DFT results

antiparallel PtS2 (top)/HfS2 (bottom) bilayer during a lateral shift from AbC AcB to AbC BaC stacking, site letters run upward, cations lowercase and anions uppercase, layers constrained to equal in-plane lattice constants by rev-vdW-DF2 (remark: not checked against measurements) => max. interlayer shear stress τ_max leaving AbC AcB stacking order 400 MPa